Relaxed structures from a DFT study of an adatom of Ti on free-standing monolayer WS2 (2H) under 2% biaxial compression

They can include metastable forms and reference structures, such as a clean host or a free molecule. Learned potentials proposed many of the starting structures, and made any amorphous part.

A slab (S72TiW36, charge +1, net moment 3 μB), relaxed in HSE06:
109
Lattice="18.5744 0 0 -9.2872 16.0859 0 0 0 19" pbc="T T F"
S 0 1.785 7.08
S 3.098 1.788 7.064
S 6.19 1.788 7.059
S 9.287 1.788 7.054
S 12.385 1.788 7.059
S 15.477 1.788 7.064
S -1.548 4.465 7.065
S 1.549 4.465 7.064
S 4.644 4.466 7.059
S 7.74 4.468 7.054
S 10.835 4.468 7.054
S 13.931 4.466 7.059
S -3.096 7.148 7.055
S 0 7.145 7.058
S 3.096 7.148 7.055
S 6.193 7.148 7.054
S 9.287 7.149 7.054
S 12.382 7.148 7.054
S -4.645 9.83 7.055
S -1.548 9.829 7.054
S 1.549 9.829 7.054
S 4.645 9.83 7.055
S 7.741 9.83 7.059
S 10.833 9.83 7.059
S -6.194 12.511 7.064
S -3.099 12.513 7.058
S 0 12.511 7.054
S 3.099 12.513 7.058
S 6.194 12.511 7.065
S 9.287 12.509 7.064
S -7.74 15.192 7.08
S -4.645 15.194 7.064
S -1.548 15.193 7.055
S 1.549 15.193 7.055
S 4.646 15.194 7.064
S 7.741 15.192 7.08
W 0 -0.001 8.65
W 6.195 0.001 8.64
W 9.287 0 8.635
W 12.38 0.001 8.64
W 4.647 2.682 8.645
W 7.741 2.682 8.636
W 10.834 2.682 8.636
W 13.928 2.682 8.645
W -3.098 5.364 8.64
W 0 5.36 8.644
W 3.099 5.364 8.64
W 6.194 5.362 8.636
W 9.287 5.361 8.634
W 12.381 5.362 8.636
W -4.644 8.042 8.635
W -1.548 8.042 8.636
W 1.549 8.042 8.636
W 4.645 8.042 8.635
W 7.74 8.04 8.636
W 10.835 8.04 8.636
W -6.191 10.72 8.64
W -3.096 10.723 8.636
W 0 10.723 8.634
W 3.096 10.723 8.636
W 6.191 10.72 8.64
W 9.287 10.72 8.645
W -4.644 13.405 8.644
W -1.547 13.405 8.636
W 1.548 13.405 8.636
W 4.645 13.405 8.644
W 3.104 0.01 8.651
W 15.471 0.01 8.651
W 1.561 2.682 8.651
W 17.014 2.682 8.652
W 7.745 13.392 8.652
W 10.83 13.392 8.652
S 0.001 1.813 10.236
S 3.106 1.792 10.234
S 6.199 1.788 10.221
S 9.287 1.787 10.216
S 12.376 1.788 10.221
S 15.469 1.792 10.234
S -1.554 4.48 10.225
S 1.555 4.479 10.225
S 4.649 4.473 10.221
S 7.742 4.469 10.216
S 10.833 4.469 10.216
S 13.926 4.473 10.221
S 6.192 7.148 10.216
S 9.287 7.146 10.216
S 12.383 7.148 10.216
S -3.097 7.153 10.217
S 0 7.153 10.218
S 3.097 7.153 10.217
S -4.641 9.826 10.217
S -1.547 9.83 10.215
S 1.547 9.83 10.215
S 4.641 9.826 10.217
S 7.737 9.822 10.221
S 10.838 9.822 10.221
S -6.184 12.499 10.225
S -3.092 12.509 10.218
S 0 12.51 10.215
S 3.092 12.509 10.218
S 6.185 12.499 10.225
S 9.287 12.499 10.234
S -7.716 15.178 10.236
S -4.63 15.192 10.225
S -1.543 15.191 10.217
S 1.544 15.191 10.217
S 4.63 15.191 10.225
S 7.716 15.179 10.236
Ti 0 -0.001 11.946

A slab (S72TiW36, net moment 4 μB), relaxed in HSE06:
109
Lattice="18.5744 0 0 -9.2872 16.0859 0 0 0 19" pbc="T T F"
S 3.099 1.787 7.121
S 6.193 1.789 7.111
S 9.292 1.788 7.109
S 12.393 1.789 7.123
S 15.487 1.783 7.145
S -1.547 4.446 7.141
S 1.546 4.458 7.123
S 4.647 4.467 7.11
S 7.744 4.47 7.106
S 10.841 4.468 7.113
S 13.935 4.461 7.127
S -3.096 7.143 7.12
S -0.003 7.139 7.117
S 3.095 7.147 7.108
S 12.385 7.149 7.117
S 6.195 7.151 7.106
S 9.291 7.152 7.112
S -4.649 9.833 7.12
S -1.553 9.828 7.114
S 1.546 9.829 7.109
S 4.646 9.832 7.11
S 7.746 9.835 7.119
S 10.832 9.835 7.125
S -6.21 12.523 7.141
S -3.107 12.515 7.119
S -0.003 12.511 7.11
S 3.101 12.514 7.115
S 6.201 12.518 7.129
S 9.289 12.517 7.141
S -4.656 15.197 7.127
S -1.55 15.192 7.111
S 1.551 15.194 7.113
S 4.656 15.197 7.133
S 0 1.759 7.169
S -7.767 15.208 7.171
S 7.754 15.2 7.168
W 3.101 0.024 8.713
W 6.195 0.004 8.695
W 9.287 0 8.69
W 12.379 0.001 8.701
W 15.474 0.001 8.734
W 1.572 2.678 8.709
W 4.652 2.685 8.697
W 7.744 2.683 8.688
W 10.835 2.682 8.695
W 13.93 2.68 8.715
W 17.021 2.668 8.738
W 0.003 5.357 8.707
W 3.101 5.363 8.692
W 6.196 5.364 8.687
W 9.289 5.362 8.69
W 12.383 5.362 8.699
W 15.477 5.362 8.707
W -4.644 8.043 8.699
W -1.548 8.042 8.696
W 1.548 8.042 8.69
W 4.644 8.042 8.687
W 7.741 8.041 8.692
W 10.836 8.041 8.698
W -3.097 10.725 8.697
W -0.002 10.723 8.69
W 3.094 10.722 8.69
W 6.191 10.718 8.698
W 9.286 10.721 8.711
W 12.381 10.722 8.707
W -4.648 13.409 8.71
W -1.55 13.405 8.692
W 1.546 13.404 8.691
W 4.643 13.403 8.707
W 7.739 13.395 8.728
W 10.817 13.404 8.735
W 9.269 16.081 8.777
S 3.119 1.802 10.302
S 6.202 1.793 10.273
S 9.286 1.787 10.271
S 12.372 1.788 10.284
S 15.465 1.79 10.321
S -1.551 4.482 10.295
S 1.562 4.479 10.283
S 4.654 4.475 10.272
S 7.742 4.47 10.268
S 10.832 4.469 10.275
S 13.925 4.473 10.287
S 6.191 7.148 10.269
S 9.286 7.146 10.273
S 12.383 7.149 10.279
S -3.095 7.154 10.281
S 0.003 7.153 10.277
S 3.098 7.152 10.269
S -4.64 9.828 10.281
S -1.546 9.831 10.274
S 1.546 9.829 10.269
S 4.638 9.824 10.271
S 7.735 9.819 10.281
S 10.836 9.821 10.286
S -6.184 12.502 10.294
S -3.092 12.512 10.279
S -0.001 12.51 10.271
S 3.087 12.505 10.275
S 6.174 12.49 10.292
S 9.281 12.494 10.318
S -4.629 15.199 10.285
S -1.545 15.193 10.272
S 1.54 15.189 10.274
S 4.617 15.184 10.294
S 0.023 1.841 10.356
S 7.649 15.133 10.382
S -7.694 15.186 10.354
Ti 9.222 16.07 11.894

A slab (S72TiW36, net moment 4 μB), relaxed in HSE06:
109
Lattice="18.5744 0 0 -9.2872 16.0859 0 0 0 19" pbc="T T F"
S 0 1.779 7.029
S 3.096 1.787 7.024
S 6.19 1.789 7.023
S 9.287 1.787 7.019
S 12.385 1.789 7.023
S 15.479 1.787 7.024
S -1.548 4.461 7.029
S 1.548 4.462 7.029
S 4.645 4.465 7.023
S 7.74 4.468 7.019
S 10.835 4.468 7.019
S 13.93 4.465 7.023
S -3.095 7.147 7.022
S 0 7.144 7.024
S 3.096 7.147 7.022
S 6.192 7.149 7.02
S 9.287 7.149 7.019
S 12.383 7.149 7.02
S -4.645 9.831 7.022
S -1.548 9.829 7.021
S 1.549 9.829 7.021
S 4.645 9.831 7.022
S 7.742 9.83 7.023
S 10.833 9.83 7.023
S -6.197 12.514 7.029
S -3.1 12.513 7.024
S 0 12.511 7.021
S 3.1 12.513 7.024
S 6.197 12.514 7.029
S 9.287 12.511 7.024
S -7.746 15.196 7.03
S -4.649 15.195 7.029
S -1.549 15.193 7.022
S 1.55 15.193 7.022
S 4.649 15.195 7.029
S 7.747 15.196 7.029
W 0 -0.001 8.612
W 3.091 0.01 8.611
W 6.193 0.003 8.604
W 9.287 0 8.601
W 12.382 0.003 8.604
W 15.484 0.01 8.611
W 1.555 2.671 8.611
W 4.645 2.681 8.606
W 7.741 2.682 8.601
W 10.834 2.682 8.601
W 13.929 2.681 8.606
W 17.02 2.671 8.611
W 0 5.358 8.608
W 3.099 5.361 8.604
W 6.194 5.362 8.601
W 9.287 5.362 8.599
W 12.381 5.362 8.601
W 15.475 5.361 8.604
W -4.644 8.042 8.601
W -1.548 8.042 8.602
W 1.548 8.042 8.602
W 4.645 8.042 8.601
W 7.74 8.041 8.601
W 10.835 8.041 8.601
W -3.096 10.724 8.602
W 0 10.723 8.601
W 3.096 10.724 8.602
W 6.194 10.72 8.604
W 9.287 10.722 8.606
W 12.381 10.721 8.604
W -4.647 13.406 8.607
W -1.548 13.405 8.602
W 1.549 13.405 8.602
W 4.647 13.406 8.607
W 7.751 13.404 8.611
W 10.824 13.403 8.611
S 0 1.795 10.217
S 3.101 1.79 10.2
S 6.196 1.79 10.184
S 9.287 1.788 10.182
S 12.379 1.79 10.184
S 15.474 1.79 10.2
S -1.552 4.471 10.186
S 1.553 4.471 10.186
S 4.649 4.47 10.184
S 7.741 4.469 10.181
S 10.834 4.469 10.181
S 13.926 4.47 10.184
S -3.096 7.15 10.182
S 0 7.149 10.183
S 3.097 7.15 10.182
S 6.192 7.148 10.182
S 9.288 7.147 10.181
S 12.383 7.148 10.182
S -4.643 9.828 10.182
S -1.547 9.83 10.182
S 1.548 9.83 10.182
S 4.643 9.828 10.182
S 7.74 9.825 10.184
S 10.835 9.825 10.184
S -6.19 12.505 10.186
S -3.095 12.511 10.183
S 0 12.51 10.182
S 3.096 12.511 10.183
S 6.191 12.505 10.186
S 9.287 12.505 10.201
S -7.732 15.188 10.217
S -4.638 15.194 10.186
S -1.546 15.192 10.182
S 1.547 15.192 10.182
S 4.639 15.194 10.186
S 7.732 15.188 10.217
Ti -0.001 0 11.981

A slab (S72TiW36, net moment 2 μB), relaxed in HSE06:
109
Lattice="18.5744 0 0 -9.2872 16.0859 0 0 0 19" pbc="T T F"
S 3.102 1.79 7.119
S 6.19 1.79 7.106
S 9.29 1.788 7.098
S 12.39 1.789 7.11
S 15.486 1.779 7.133
S -1.546 4.445 7.13
S 1.546 4.448 7.122
S 4.645 4.466 7.105
S 7.741 4.469 7.096
S 10.838 4.468 7.1
S 13.934 4.459 7.113
S -3.096 7.143 7.106
S -0.001 7.137 7.107
S 3.094 7.144 7.1
S 12.383 7.149 7.102
S 6.194 7.151 7.098
S 9.288 7.151 7.1
S -4.649 9.833 7.106
S -1.552 9.828 7.1
S 1.547 9.828 7.099
S 4.647 9.832 7.102
S 7.744 9.835 7.11
S 10.828 9.837 7.113
S -6.21 12.525 7.13
S -3.107 12.516 7.107
S -0.002 12.512 7.099
S 3.103 12.516 7.107
S 6.205 12.523 7.128
S 9.284 12.521 7.133
S -4.662 15.201 7.123
S -1.553 15.193 7.101
S 1.551 15.194 7.103
S 4.661 15.198 7.129
S 0 1.747 7.175
S -7.776 15.213 7.176
S 7.757 15.202 7.153
W 3.104 0.033 8.716
W 6.194 0.002 8.688
W 9.285 0.001 8.679
W 12.377 0.003 8.692
W 15.484 0.002 8.729
W 1.581 2.672 8.715
W 4.653 2.686 8.694
W 7.744 2.684 8.68
W 10.833 2.682 8.683
W 13.926 2.678 8.703
W 17.01 2.671 8.727
W 0 5.357 8.7
W 3.099 5.363 8.688
W 6.197 5.365 8.68
W 9.288 5.362 8.678
W 12.381 5.363 8.684
W 15.476 5.361 8.694
W -1.548 8.042 8.683
W 1.547 8.041 8.681
W 4.643 8.041 8.679
W 7.74 8.041 8.682
W 10.835 8.04 8.684
W 13.929 8.042 8.683
W -3.097 10.725 8.684
W -0.003 10.722 8.678
W 3.094 10.723 8.681
W 6.191 10.717 8.691
W 9.282 10.721 8.702
W 12.381 10.722 8.694
W -4.648 13.408 8.701
W -1.55 13.405 8.681
W 1.547 13.404 8.681
W 4.642 13.404 8.702
W 7.744 13.407 8.728
W 10.817 13.396 8.727
W 9.243 16.061 8.79
S 3.128 1.806 10.307
S 6.206 1.793 10.268
S 9.287 1.788 10.262
S 12.369 1.79 10.273
S 15.459 1.795 10.314
S 0.007 1.85 10.342
S -1.555 4.485 10.284
S 1.56 4.482 10.28
S 4.656 4.478 10.268
S 7.743 4.47 10.26
S 10.831 4.469 10.262
S 13.922 4.474 10.273
S 6.192 7.149 10.261
S 9.286 7.145 10.262
S 12.383 7.149 10.265
S -3.097 7.155 10.266
S 0.001 7.155 10.267
S 3.097 7.153 10.263
S -4.64 9.826 10.266
S -1.547 9.831 10.262
S 1.545 9.829 10.259
S 4.637 9.823 10.263
S 7.734 9.817 10.273
S 10.835 9.82 10.273
S -6.181 12.496 10.284
S -3.09 12.509 10.268
S -0.002 12.509 10.259
S 3.086 12.505 10.267
S 6.174 12.49 10.285
S 9.283 12.489 10.314
S -7.684 15.167 10.344
S -4.626 15.196 10.281
S -1.544 15.191 10.263
S 1.539 15.19 10.263
S 4.617 15.187 10.285
S 7.645 15.137 10.394
Ti 18.569 0.004 11.904

A slab (S72TiW36, charge -1, net moment 5 μB), relaxed in r2SCAN+rVV10:
109
Lattice="18.6395 0 0 -9.3197 16.1423 0 0 0 19" pbc="T T F"
S 9.32 1.793 7.145
S 7.766 4.483 7.143
S 10.874 4.483 7.143
S -3.105 7.172 7.147
S 3.106 7.172 7.147
S 6.213 7.174 7.145
S 9.32 7.175 7.143
S 12.427 7.174 7.145
S -4.661 9.866 7.147
S -1.553 9.864 7.146
S 1.554 9.864 7.146
S 4.661 9.866 7.147
S 0 12.555 7.146
S -1.555 15.245 7.147
S 1.556 15.245 7.147
S 0 1.774 7.185
S 3.104 1.792 7.155
S 6.208 1.794 7.15
S 12.432 1.794 7.15
S 15.536 1.791 7.156
S -1.552 4.471 7.158
S 1.552 4.471 7.158
S 4.658 4.478 7.15
S 13.982 4.478 7.15
S 0 7.166 7.151
S 7.77 9.869 7.15
S 10.87 9.869 7.15
S -6.223 12.562 7.158
S -3.113 12.558 7.151
S 3.113 12.558 7.151
S 6.223 12.562 7.158
S 9.32 12.557 7.156
S -4.671 15.25 7.158
S 4.672 15.25 7.158
S -7.783 15.255 7.185
S 7.784 15.255 7.185
W 6.215 0 8.735
W 9.32 -0.001 8.73
W 12.425 0 8.735
W 4.659 2.689 8.74
W 7.768 2.691 8.73
W 10.872 2.691 8.73
W 13.981 2.689 8.74
W -3.107 5.381 8.735
W 0 5.373 8.742
W 3.108 5.381 8.735
W 6.215 5.381 8.73
W 9.32 5.38 8.728
W 12.425 5.381 8.73
W -4.66 8.07 8.731
W -1.553 8.071 8.732
W 1.553 8.071 8.732
W 4.66 8.071 8.731
W 7.767 8.069 8.73
W 10.873 8.069 8.73
W -6.213 10.759 8.735
W -3.106 10.761 8.732
W 0 10.761 8.731
W 3.106 10.761 8.732
W 6.213 10.76 8.735
W 9.32 10.762 8.74
W -4.665 13.455 8.742
W -1.553 13.451 8.732
W 1.553 13.451 8.732
W 4.666 13.455 8.742
W 0 0 8.784
W 3.105 0.012 8.751
W 15.534 0.012 8.751
W 1.564 2.682 8.751
W 17.076 2.682 8.751
W 7.778 13.446 8.751
W 10.862 13.446 8.751
S 3.114 1.797 10.349
S 6.218 1.795 10.32
S 9.32 1.794 10.315
S 12.422 1.795 10.32
S 15.525 1.797 10.349
S -1.56 4.491 10.329
S 1.56 4.491 10.329
S 4.665 4.486 10.32
S 7.768 4.484 10.314
S 10.872 4.484 10.314
S 13.975 4.486 10.32
S -3.107 7.177 10.318
S 0 7.174 10.319
S 3.108 7.177 10.318
S 6.214 7.173 10.315
S 9.32 7.172 10.314
S 12.426 7.173 10.315
S -4.657 9.862 10.318
S -1.552 9.864 10.318
S 1.553 9.864 10.318
S 4.658 9.862 10.318
S 7.766 9.859 10.32
S 10.873 9.859 10.32
S -6.21 12.545 10.329
S 6.21 12.545 10.329
S 9.32 12.546 10.349
S -3.106 12.554 10.319
S 0 12.554 10.318
S 3.106 12.554 10.319
S -4.65 15.247 10.329
S -1.55 15.244 10.318
S 1.551 15.244 10.318
S 4.65 15.247 10.329
S 0 1.859 10.422
S -7.709 15.212 10.422
S 7.71 15.212 10.422
Ti 0 -0.001 11.857

A slab (S72TiW36, charge -1, net moment 1 μB), relaxed in r2SCAN+rVV10:
109
Lattice="18.6395 0 0 -9.3197 16.1423 0 0 0 19" pbc="T T F"
S 6.207 1.787 7.339
S 9.326 1.787 7.339
S 4.653 4.479 7.331
S 7.767 4.479 7.321
S 10.881 4.479 7.33
S 3.098 7.172 7.339
S 6.21 7.176 7.321
S 9.323 7.176 7.321
S 12.435 7.172 7.339
S -4.658 9.865 7.346
S 1.552 9.865 7.346
S 4.658 9.872 7.339
S 7.767 9.873 7.331
S 10.875 9.872 7.339
S -1.553 15.243 7.346
S -0.002 1.791 7.444
S 3.093 1.785 7.372
S 12.44 1.785 7.372
S 15.535 1.793 7.443
S -1.552 4.424 7.425
S 1.54 4.475 7.372
S 13.994 4.475 7.372
S -3.101 7.154 7.361
S -0.005 7.154 7.361
S -1.553 9.858 7.351
S -6.227 12.569 7.361
S -3.112 12.558 7.351
S 0.006 12.557 7.351
S 3.121 12.569 7.361
S 6.214 12.57 7.372
S 9.319 12.571 7.372
S -4.679 15.25 7.361
S 1.573 15.25 7.361
S 7.767 15.246 7.443
S -7.817 15.275 7.425
S 4.711 15.274 7.424
W 4.666 2.695 8.93
W 7.767 2.69 8.913
W 10.867 2.695 8.93
W 3.114 5.382 8.93
W 6.215 5.381 8.906
W 9.318 5.381 8.906
W 12.419 5.382 8.93
W -4.657 8.072 8.932
W -1.553 8.068 8.942
W 1.551 8.072 8.932
W 4.66 8.07 8.913
W 7.767 8.068 8.907
W 10.873 8.07 8.913
W -6.211 10.762 8.932
W -3.106 10.761 8.933
W 0 10.761 8.933
W 3.105 10.762 8.932
W 6.215 10.753 8.931
W 9.318 10.753 8.931
W -4.662 13.453 8.942
W -1.553 13.451 8.932
W 1.556 13.453 8.942
W -3.106 16.139 8.932
W 0 16.139 8.932
W 3.109 0.008 8.966
W 12.424 0.007 8.965
W 15.593 0.034 9.03
W 18.58 0.032 9.032
W 17.086 2.622 9.032
W 1.586 2.708 8.983
W 13.947 2.707 8.983
W 0.009 5.378 8.966
W 15.525 5.378 8.965
W 4.666 13.445 8.965
W 7.766 13.414 8.983
W 10.868 13.446 8.965
S 3.157 1.801 10.548
S 6.225 1.798 10.507
S 9.308 1.798 10.507
S 12.376 1.8 10.548
S 1.585 4.522 10.548
S 4.679 4.494 10.509
S 7.767 4.487 10.491
S 10.855 4.494 10.509
S 13.948 4.522 10.548
S -3.11 7.185 10.533
S 0.004 7.185 10.533
S 3.117 7.181 10.507
S 6.217 7.172 10.491
S 9.316 7.172 10.491
S 12.416 7.181 10.507
S 7.767 9.843 10.509
S -4.659 9.864 10.518
S -1.553 9.867 10.519
S 1.553 9.864 10.518
S 4.659 9.851 10.507
S 10.875 9.851 10.507
S -6.205 12.545 10.533
S 3.098 12.545 10.533
S 6.194 12.507 10.548
S 9.339 12.508 10.548
S -3.104 12.553 10.519
S -0.002 12.553 10.519
S -4.647 15.242 10.533
S -1.553 15.244 10.518
S 1.541 15.242 10.533
S -1.553 4.483 10.555
S -7.766 15.245 10.555
S 4.661 15.245 10.554
S 0.185 1.9 10.773
S 15.348 1.898 10.771
S 7.767 15.032 10.772
Ti 17.087 0.896 11.679

A slab (S72TiW36, charge -1, net moment 3 μB), relaxed in r2SCAN+rVV10:
109
Lattice="18.6395 0 0 -9.3197 16.1423 0 0 0 19" pbc="T T F"
S -0.006 1.762 7.136
S 3.107 1.795 7.111
S 6.205 1.798 7.101
S 9.316 1.796 7.088
S 12.427 1.798 7.092
S 15.54 1.788 7.096
S -1.55 4.474 7.108
S 1.554 4.458 7.124
S 4.657 4.479 7.106
S 7.763 4.488 7.087
S 10.868 4.485 7.088
S 13.975 4.48 7.094
S -3.106 7.172 7.095
S 0.001 7.165 7.1
S 3.105 7.171 7.101
S 6.215 7.173 7.096
S 9.313 7.175 7.092
S 12.425 7.178 7.088
S -4.663 9.866 7.095
S -1.553 9.865 7.087
S 1.554 9.861 7.096
S 4.662 9.865 7.102
S 7.769 9.868 7.107
S 10.865 9.87 7.105
S -6.224 12.564 7.111
S -3.111 12.556 7.094
S -0.003 12.552 7.09
S 3.116 12.558 7.098
S 6.23 12.565 7.121
S 9.317 12.564 7.117
S -1.558 15.245 7.093
S 1.554 15.245 7.094
S 4.669 15.246 7.106
S -7.787 15.252 7.146
S -4.677 15.252 7.111
S 7.787 15.261 7.122
W 3.106 0.019 8.71
W 6.216 0 8.684
W 9.316 0.002 8.674
W 12.423 0.008 8.679
W 15.539 0.01 8.696
W 1.561 2.657 8.715
W 4.662 2.692 8.695
W 7.768 2.7 8.679
W 10.868 2.693 8.674
W 13.978 2.688 8.682
W 17.07 2.683 8.698
W -0.003 5.375 8.694
W 3.111 5.384 8.692
W 6.219 5.379 8.684
W 9.314 5.38 8.677
W 12.419 5.387 8.675
W 15.527 5.378 8.681
W -1.552 8.077 8.68
W 1.551 8.069 8.684
W 4.66 8.068 8.685
W 7.766 8.068 8.685
W 10.871 8.064 8.681
W 13.978 8.07 8.677
W -6.213 10.762 8.686
W -3.102 10.759 8.679
W -0.004 10.759 8.678
W 3.105 10.765 8.684
W 6.214 10.754 8.692
W 9.316 10.762 8.697
W 1.553 13.446 8.678
W 10.868 13.443 8.715
W -4.662 13.452 8.692
W -1.554 13.45 8.677
W 4.662 13.455 8.693
W 7.783 13.473 8.717
W 9.307 16.132 8.749
S -0.032 1.824 10.345
S 3.126 1.8 10.313
S 6.221 1.796 10.271
S 9.32 1.796 10.263
S 12.418 1.801 10.263
S 15.521 1.797 10.296
S -1.565 4.493 10.274
S 1.558 4.485 10.28
S 4.667 4.487 10.276
S 7.77 4.487 10.272
S 10.869 4.483 10.261
S 13.968 4.485 10.263
S -3.109 7.176 10.262
S -0.003 7.177 10.272
S 3.105 7.179 10.274
S 6.217 7.171 10.274
S 9.317 7.168 10.269
S 12.427 7.174 10.266
S -4.656 9.86 10.264
S -1.552 9.867 10.27
S 1.55 9.864 10.267
S 4.654 9.862 10.272
S 7.765 9.856 10.276
S 10.874 9.856 10.272
S -6.199 12.541 10.284
S 6.206 12.548 10.283
S 9.32 12.545 10.311
S -3.099 12.551 10.27
S -0.004 12.552 10.265
S 3.104 12.556 10.271
S -4.644 15.245 10.279
S -1.549 15.243 10.262
S 1.549 15.246 10.259
S 4.643 15.249 10.274
S 7.719 15.249 10.346
S -7.684 15.192 10.373
Ti -9.288 16.112 11.913

A slab (S72TiW36, charge -1, net moment 5 μB), relaxed in HSE06:
109
Lattice="18.5744 0 0 -9.2872 16.0859 0 0 0 19" pbc="T T F"
S 9.288 1.787 7.149
S 7.738 4.468 7.148
S 10.836 4.468 7.148
S 6.192 7.149 7.149
S 12.383 7.149 7.149
S 9.287 7.15 7.148
S -1.549 9.83 7.149
S 1.549 9.83 7.149
S 0 12.512 7.149
S 0 1.764 7.193
S 3.093 1.785 7.164
S 6.186 1.788 7.155
S 12.39 1.788 7.155
S 15.482 1.785 7.164
S -1.546 4.452 7.166
S 1.546 4.452 7.165
S 4.642 4.462 7.155
S 13.933 4.462 7.155
S -3.095 7.146 7.151
S 0 7.14 7.155
S 3.095 7.146 7.151
S -4.646 9.833 7.151
S 4.646 9.832 7.151
S 7.743 9.835 7.155
S 10.831 9.835 7.155
S -6.205 12.521 7.165
S -3.103 12.516 7.155
S 3.104 12.516 7.155
S 6.205 12.521 7.166
S 9.287 12.514 7.164
S -7.759 15.203 7.193
S -4.658 15.199 7.166
S -1.551 15.193 7.151
S 1.551 15.193 7.151
S 4.659 15.199 7.166
S 7.759 15.203 7.193
W 6.193 0.001 8.735
W 9.288 0 8.729
W 12.382 0.001 8.735
W 4.644 2.681 8.742
W 7.741 2.682 8.73
W 10.834 2.682 8.73
W 13.931 2.681 8.742
W -3.097 5.363 8.735
W 0 5.356 8.742
W 3.097 5.363 8.735
W 6.193 5.363 8.73
W 9.287 5.362 8.727
W 12.382 5.363 8.73
W -4.644 8.043 8.729
W -1.548 8.043 8.731
W 1.548 8.043 8.731
W 4.644 8.043 8.729
W 7.74 8.041 8.73
W 10.835 8.041 8.73
W -6.192 10.722 8.735
W -3.096 10.724 8.731
W 0 10.724 8.729
W 3.096 10.724 8.731
W 6.191 10.722 8.735
W 9.287 10.724 8.742
W -4.649 13.408 8.742
W -1.548 13.405 8.731
W 1.548 13.405 8.731
W 4.649 13.408 8.742
W 0 0 8.794
W 3.093 0.015 8.755
W 15.481 0.015 8.755
W 1.56 2.671 8.755
W 17.015 2.671 8.755
W 7.754 13.399 8.755
W 10.821 13.399 8.755
S 3.106 1.793 10.348
S 6.198 1.789 10.316
S 9.288 1.788 10.31
S 12.377 1.79 10.316
S 15.469 1.793 10.348
S -1.555 4.476 10.323
S 1.555 4.476 10.323
S 4.649 4.472 10.316
S 7.741 4.469 10.309
S 10.834 4.469 10.309
S 13.926 4.473 10.316
S 6.192 7.149 10.31
S 9.287 7.147 10.309
S 12.382 7.149 10.31
S -3.096 7.153 10.312
S 0 7.151 10.313
S 3.096 7.153 10.312
S -4.641 9.828 10.312
S -1.547 9.831 10.31
S 1.547 9.831 10.31
S 4.641 9.828 10.312
S 7.738 9.823 10.316
S 10.836 9.824 10.316
S -6.188 12.501 10.324
S -3.094 12.511 10.313
S 0 12.511 10.31
S 3.094 12.51 10.313
S 6.188 12.501 10.324
S 9.287 12.499 10.349
S -4.633 15.194 10.323
S -1.544 15.191 10.312
S 1.545 15.191 10.312
S 4.634 15.194 10.324
S 0 1.864 10.43
S -7.674 15.154 10.428
S 7.674 15.154 10.429
Ti 0 0.001 11.852

A slab (S72TiW36, charge -2, net moment 2 μB), relaxed in r2SCAN+rVV10:
109
Lattice="18.6395 0 0 -9.3197 16.1423 0 0 0 19" pbc="T T F"
S 3.088 1.787 7.338
S 6.207 1.785 7.301
S 9.327 1.785 7.301
S 12.445 1.787 7.338
S 1.539 4.47 7.338
S 4.651 4.478 7.292
S 7.767 4.481 7.277
S 10.882 4.479 7.292
S 13.994 4.471 7.338
S -3.098 7.149 7.329
S -0.008 7.149 7.329
S 3.097 7.172 7.301
S 6.212 7.175 7.278
S 9.322 7.175 7.277
S 12.436 7.172 7.301
S -4.657 9.866 7.311
S -1.553 9.859 7.315
S 1.551 9.866 7.311
S 4.657 9.874 7.301
S 7.767 9.874 7.292
S 10.877 9.874 7.301
S -6.23 12.574 7.329
S -3.11 12.557 7.315
S 0.005 12.557 7.315
S 3.125 12.574 7.329
S 6.218 12.574 7.339
S 9.316 12.573 7.338
S -1.553 15.242 7.311
S -4.685 15.25 7.329
S 1.579 15.251 7.329
S -0.013 1.785 7.412
S 15.547 1.785 7.415
S -1.553 4.412 7.404
S -7.828 15.281 7.404
S 4.722 15.281 7.404
S 7.767 15.26 7.413
W 3.106 0.013 8.936
W 12.428 0.013 8.936
W 1.577 2.702 8.947
W 4.668 2.696 8.893
W 7.767 2.694 8.874
W 10.866 2.696 8.893
W 13.956 2.704 8.947
W 0.011 5.372 8.936
W 3.116 5.384 8.893
W 6.217 5.382 8.866
W 9.316 5.383 8.866
W 12.418 5.384 8.893
W 15.522 5.372 8.936
W -4.656 8.071 8.897
W -1.553 8.07 8.91
W 1.55 8.071 8.896
W 4.664 8.069 8.874
W 7.767 8.066 8.866
W 10.87 8.068 8.874
W -6.21 10.764 8.897
W -3.105 10.762 8.899
W -0.001 10.762 8.899
W 3.105 10.764 8.896
W 6.215 10.751 8.893
W 9.319 10.751 8.893
W -1.553 13.45 8.899
W 4.672 13.446 8.936
W 7.769 13.424 8.947
W 10.861 13.445 8.936
W -4.66 13.452 8.91
W 1.555 13.452 8.91
W -3.108 16.138 8.897
W 0.001 16.139 8.896
W 15.603 0.038 9.023
W 18.57 0.04 9.023
W 17.088 2.61 9.024
S 3.157 1.806 10.517
S 6.226 1.8 10.471
S 9.308 1.8 10.471
S 12.376 1.807 10.516
S -1.553 4.487 10.535
S 1.59 4.519 10.516
S 4.681 4.495 10.469
S 7.767 4.492 10.455
S 10.853 4.495 10.469
S 13.943 4.52 10.517
S -3.111 7.184 10.5
S 0.005 7.184 10.5
S 3.119 7.181 10.471
S 6.221 7.169 10.455
S 9.313 7.17 10.455
S 12.414 7.181 10.471
S 4.66 9.85 10.471
S 7.767 9.84 10.469
S 10.874 9.85 10.471
S -4.66 9.864 10.482
S -1.553 9.869 10.489
S 1.554 9.864 10.482
S -6.206 12.545 10.5
S 3.1 12.545 10.5
S 6.201 12.505 10.516
S 9.334 12.504 10.517
S -3.101 12.552 10.489
S -0.004 12.552 10.489
S -7.763 15.243 10.535
S -4.648 15.244 10.5
S -1.553 15.245 10.482
S 1.542 15.244 10.499
S 4.657 15.243 10.535
S 0.179 1.896 10.766
S 15.354 1.897 10.766
S 7.767 15.039 10.764
Ti 17.085 0.896 11.723
